Calculated properties

A neutral Si vacancy (next to 4 Ge, 1 Mo, 1 Si and 4 W) in WMoGeSi<sub>3</sub> (P4/mmm, no. 123) (48-atom cell) was studied in optPBE-vdW, where its average DOS within approximately ±0.4 eV of the Fermi level equals 0.273 states/eV per atom.

Within PBEsol, Zn at the Cu position (next to 6 Au and 6 Cu) in Au<sub>4</sub>Cu<sub>5</sub> (I4/mmm, no. 139) (1 in 15) is found to have an average DOS within approximately ±0.4 eV of the Fermi level of 0.265 states/eV per atom.

Pt<sub>2</sub>Se<sub>3</sub>Te (P2/m, no. 10) was studied in MS-PBEl, where its average DOS within approximately ±0.4 eV of the Fermi level equals 0.274 states/eV per atom.

Within PBEsol, AlSnS<sub>2</sub> (R-3m, no. 166) is found to have an average DOS within approximately ±0.4 eV of the Fermi level of 0.212 states/eV per atom.

A neutral Fe-on-Mg antisite in MgFe2 (Fd-3m) (24-atom cell) was studied in PBEsol, where its average DOS within approximately ±0.4 eV of the Fermi level equals 0.944 states/eV per atom, its spin polarisation near the Fermi level equals -14.11 %, its M<sub>tot</sub> per cell equals 28.98 μ_B and its largest on-site spin moment equals 2.736 μ_B.

Within rVV10, MoReS<sub>3</sub>Se (Pmm2, no. 25) is found to have an average DOS within approximately ±0.4 eV of the Fermi level of 0.517 states/eV per atom.

Within HISS, Al at the Ge position in Pd<sub>6</sub>Ge<sub>2</sub>As (P31m, no. 157) (1 in 12) (remark: doubtful) is found to have an average DOS within approximately ±0.4 eV of the Fermi level of 0.176 states/eV per atom.

Within PBEsol, CaInN (P4/nmm, no. 129) is found to have an average DOS within approximately ±0.4 eV of the Fermi level of 0.151 states/eV per atom.

A neutral interstitial O atom in Ni<sub>7</sub>Zn (Fm-3m, no. 225) (32-atom cell) was studied in PBEsol, where its average DOS within approximately ±0.4 eV of the Fermi level equals 1.262 states/eV per atom, its spin polarisation near the Fermi level equals -42.64 % and its largest on-site spin moment equals 0.569 μ_B.

A neutral P vacancy (site 2 of 3) in La<sub>2</sub>Rh<sub>3</sub>ZnP<sub>4</sub> (P-4m2, no. 115) (30-atom cell) was studied in HSEsol, where its average DOS within approximately ±0.4 eV of the Fermi level equals 0.305 states/eV per atom.

Zr<sub>8</sub>CO<sub>3</sub> (C2/m, no. 12) was studied in MS-PBEl, where its average DOS within approximately ±0.4 eV of the Fermi level equals 0.625 states/eV per atom.

MnCoPdNi (P4<sub>2</sub>/mmc, no. 131) was studied in PBEsol, where its average DOS within approximately ±0.4 eV of the Fermi level equals 1.287 states/eV per atom, its spin polarisation near the Fermi level equals -2.36 % and its largest on-site spin moment equals 3.116 μ_B.